DFT results

formula  space group  functional  remark  result
tetragonal ScMgNi2  No. 123  DFT (r2SCAN)  -  shear elastic modulus 42.9 GPa; Young modulus 113 GPa; lateral contraction ratio ν 0.32; calculated density 5.26 g cm⁻³; bulk modulus under hydrostatic loading 102 GPa; Ranganathan–Ostoja-Starzewski anisotropy index 0.87
tetragonal Rb4Mn3Cl10  No. 139  r2SCAN+U+rVV10  -  density of states effective mass for electrons 2.3 m₀; Nc at 300 K 8.6e+19 cm⁻³; energy of the next same-spin conduction band above the lowest conduction band 0.03 eV; hole effective mass 5.8 m₀; density of states effective mass of holes 4.8 m₀; NV (300 K) 2.6e+20 cm⁻³
tetragonal Hf4Co4Si7  No. 139  DFT (r2SCAN)  metallic, and in good metals electrons carry most of the heat  bulk modulus divided by modulus of rigidity 1.49; longitudinal sound velocity vL 6.34 km s⁻¹; vt 3.77 km s⁻¹; mean sound velocity vm 4.17 km s⁻¹; Debye temperature θD 520 K; κ_min 1.4 W/m-K
monoclinic CsBiCrCl6  No. 5  r2SCAN+U+rVV10  -  Cr-projected spin moment magnitude from a calculation with spin-orbit coupling 3.45 μB; total spin magnetization with SOC 4.00 μB per formula unit
monoclinic RuRh2Pt3  No. 11  DFT (r2SCAN)  -  total DOS at the Fermi energy calculated with SOC 1.32 per eV per atom; binding energy per atom relative to free atoms (SOC included) 5.35 eV/atom
monoclinic C5H5AgN2O4  No. 15  r2SCAN+rVV10  -  theoretical lowest direct bandgap 2.86 eV
Ba3SrIr  Cc  r2SCAN+rVV10  -  ΔEf -0.16 eV/atom
orthorhombic AlNbCl8  No. 63  r2SCAN+rVV10  -  hole effective mass along the c axis 2.4 m₀; m*h,a 7.8 m₀; b-axis hole effective mass 9.3 m₀
tetragonal Mg2Co  No. 140  DFT (r2SCAN)  -  main component Vzz of the EFG tensor at Mg -2.51 ×10²¹ V/m²; Mg-site field-gradient asymmetry parameter 0.31; magnitude of the Mg quadrupole coupling constant 12.1 MHz; highest pure quadrupole resonance frequency of magnesium 3.56 MHz; main component Vzz of the EFG tensor at Co 1.96 ×10²¹ V/m²; Co-site field-gradient asymmetry parameter 0.00
trigonal Sr3Fe2PdO9  No. 164  r2SCAN+U  -  reflection dip wavelength λ_dip 680 nm; reflectivity at the dip 24 %
triclinic C22H16Cl2N6O4  No. 2  hybrid DFT (HSE06)  -  theoretical energy band gap 2.32 eV
rhombohedral Y2SiAt2  No. 166  r2SCAN+rVV10 shifted to the HSE06 gap  -  refractive index n (λ → ∞) 3.41; clamped-ion dielectric permittivity ε(∞) 11.6; refractive index at a wavelength of 589 nm 2.39; long-wavelength birefringence 0.740; 589 nm birefringence 1.468; direct absorption edge (α = 1 μm⁻¹) 0.94 eV
tetragonal Ba2CoF6  No. 139  r2SCAN+U  -  main component Vzz of the EFG tensor at Ba 1.42 ×10²¹ V/m²; Ba-site field-gradient asymmetry parameter 0.01; magnitude of the Ba quadrupole coupling constant 8.13 MHz; highest pure quadrupole resonance frequency of barium 4.06 MHz; main component Vzz of the EFG tensor at Co 9.78 ×10²¹ V/m²; Co-site field-gradient asymmetry parameter 0.44
tetragonal Sr2CuAu3Sn4  No. 115  DFT (r2SCAN)  -  plasma frequency 5.20 eV; rms band velocity at the Fermi level 8.43 ×10⁵ m/s; ρ0λ product 15.7 ×10⁻¹⁶ Ω m²; lowest plasma frequency ωp 4.57 eV; maximum plasma frequency 5.49 eV; ρλ product along the best axis 13.8 ×10⁻¹⁶ Ω m²
monoclinic Mg2Ir2Ge3  No. 12  DFT (r2SCAN)  -  Ir 5d partial density of states at the Fermi level per eV per Ir atom 0.26; Ge 4s partial density of states at the Fermi level per eV per Ge atom 0.040; Ge 4p partial density of states at the Fermi level per eV per Ge atom 0.23
orthorhombic Ca2CuAlO5  No. 46  DFT (r2SCAN)  -  D(EF) 0.033 per eV per atom